DFT results

According to BEEF-vdW, SnGe3S2Se6 in Pm has a ΔH_f of -0.16 eV atom⁻¹.
According to PBEsol, ScHf3Nb2 in P-62m, hexagonal (remark: without LO-TO splitting) has a highest optical phonon frequency at Γ of 201 cm^-1.